Simulation summary

Within rev-vdW-DF2//r2SCAN+rVV10, the reaction N(g) → N(surface) on RuAl(110) surface carrying 1.0 adsorbed nitrogen atoms per nm², with no adsorbates beforehand (1.00 nm² slab cell) (remark: r2SCAN+rVV10 missed its lab check; r2SCAN+rVV10's magnetism here may be an artefact) is found to have an average reaction energy from zero to this coverage of -6.02 eV.
The reaction Cl(surface) + HF(g) → F(surface) + HCl(g) on mixed Cl/F-terminated Si(111), made from the one-Cl-per-top-Si-atom surface by replacing 2.6 Cl per nm² with F (1.15 nm² slab cell) was studied in RPBE//r2SCAN+rVV10 (remark: r2SCAN+rVV10 missed its lab check on metals), where its average reaction energy from zero to this coverage equals -0.33 eV and its average ΔE of reaction over the coverage range from 0.9 per nm² to the present coverage equals -0.33 eV.
The reaction 1/2 H2(g) → H(surface) on AlN(10-10) surface carrying 8.6 adsorbed hydrogen atoms per nm², with no adsorbates beforehand (0.93 nm² slab cell) was studied in HSE06//r2SCAN+rVV10 (remark: not checked against measurements), where its average reaction energy from zero to this coverage equals -0.89 eV and its average ΔE of reaction over the coverage range from 6.5 per nm² to the present coverage equals -0.94 eV.
The reaction Cl(g) → Cl(surface) on Cl/Ge(100), coverage 4.7 Cl nm⁻², adsorbed on the clean p(2×2) buckled-dimer reconstruction (1.28 nm² slab cell) was studied in rev-vdW-DF2//r2SCAN+rVV10 (remark: r2SCAN+rVV10 missed its lab check on metals), where its average reaction energy from zero to this coverage equals -3.39 eV.
The reaction HF(g) → HF(surface, split or whole) on initially pristine α-MoO3(010) with HF adsorbed at 7.0 nm⁻² (1.29 nm² slab cell) was studied in r2SCAN+rVV10 (remark: not checked against measurements; a rebuilt layer, which a real surface needn't reach; the slab may be too thin), where its average reaction energy from zero to this coverage equals -0.58 eV and its average ΔE of reaction over the coverage range from 5.4 per nm² to the present coverage equals -0.72 eV.
The reaction F(g) → F(surface) on Mo(110), with half a layer of O in threefold hollows (2×1), after adsorbing 14.3 F per nm² (1.12 nm² cell) was studied in rev-vdW-DF2//r2SCAN+rVV10 (remark: r2SCAN+rVV10 missed its lab check; a rebuilt layer, which a real surface needn't reach), where its average reaction energy from zero to this coverage equals -4.52 eV.
Within rev-vdW-DF2//r2SCAN+rVV10, the reaction F(g) → F(surface) on bare 2×1-reconstructed diamond(100), dimers symmetric, following fluorine adsorption to 11.9 × 10¹⁴ cm⁻² (1.01 nm² slab cell) (remark: r2SCAN+rVV10 missed its lab check on metals; r2SCAN+rVV10's magnetism here may be an artefact) is found to have an average reaction energy from zero to this coverage of -4.82 eV.
Within r2SCAN+rVV10, the reaction 1/2 F2(g) → F(surface) on initially bare Si0.5Ge0.5(100), with buckled dimers (p(2×2)), after adsorbing 13.1 F per nm² (1.23 nm² cell) (remark: this method missed its lab check on metals; a rebuilt layer, which a real surface needn't reach; one random arrangement of the alloy) is found to have an average reaction energy from zero to this coverage of -4.41 eV and an average ΔE of reaction over the coverage range from 9.8 per nm² to the present coverage of -4.06 eV.
Within r2SCAN+rVV10, the reaction H(g) → H(surface) on initially bare Al(100), after adsorbing 3.1 H per nm² (1.27 nm² cell) (remark: this method missed its lab check) is found to have an average reaction energy from zero to this coverage of -2.36 eV.
The reaction O(surface) + 2 HCl(g) → 2 Cl(surface) + H2O(g) on initially bare rutile TiO2(110), after replacing 5.2 O per nm² by 2 Cl each (1.15 nm² cell) was studied in RPBE//r2SCAN+rVV10 (remark: not checked against measurements; a rebuilt layer, which a real surface needn't reach; sensitive to the slab's thickness), where its average reaction energy from zero to this coverage equals -0.06 eV and its average ΔE of reaction over the coverage range from 3.5 per nm² to the present coverage equals -0.04 eV.
Within r2SCAN+rVV10, the reaction OH(surface) + HBr(g) → Br(surface) + H2O(g) on hydroxylated monoclinic ZrO2 (-111) slab, 4.5 bridging OH per nm², 1.5 OH per nm² replaced by Br (1.33 nm² slab cell) (remark: not checked against measurements) is found to have an average reaction energy from zero to this coverage of -0.72 eV and an average ΔE of reaction over the coverage range from 0.8 per nm² to the present coverage of -0.70 eV.
Within rev-vdW-DF2//r2SCAN+rVV10, the reaction H(g) → H(surface) on Pd(111) slab, initially bare, with H surface coverage of 5.1 atoms per square nanometre (0.79 nm² slab cell) (remark: r2SCAN+rVV10 missed its lab check; its electronic state is in doubt; r2SCAN+rVV10's magnetism here may be an artefact) is found to have an average reaction energy from zero to this coverage of -2.97 eV.
Within rev-vdW-DF2//r2SCAN+rVV10, the reaction O(surface) + 2 HF(g) → 2 F(surface) + H2O(g) on initially bare α-quartz SiO2(0001), closed by siloxane bridges, after replacing 0.7 O per nm² by 2 F each (1.44 nm² cell) (remark: not checked against measurements) is found to have an average reaction energy from zero to this coverage of -1.73 eV.
The reaction HCl(g) → HCl(surface, split or whole) on amorphous HfO2 surface with an initial OH density of 6.7 nm⁻², after uptake of 3.3 HCl nm⁻² (1.20 nm² slab cell) was studied in (RPA+rSE)@PBEsol//r2SCAN+rVV10 (remark: not checked against measurements; a rebuilt layer, which a real surface needn't reach; one patch of a glass that a learned potential made; rSE may overbind here), where its average reaction energy from zero to this coverage equals -1.37 eV.
Within RPBE//r2SCAN+rVV10, the reaction HF(g) → HF(surface, split or whole) on initially pristine α-Al2O3(0001) with HF adsorbed at 15.3 nm⁻² (1.37 nm² slab cell) (remark: not checked against measurements; a rebuilt layer, which a real surface needn't reach) is found to have an average reaction energy from zero to this coverage of -1.10 eV and an average ΔE of reaction over the coverage range from 10.2 per nm² to the present coverage of -0.49 eV.
The reaction F(g) → F(surface) on Cu(111) slab, initially bare, with F surface coverage of 9.1 atoms per square nanometre (0.66 nm² slab cell) was studied in r2SCAN+rVV10 (remark: this method missed its lab check), where its average reaction energy from zero to this coverage equals -3.96 eV.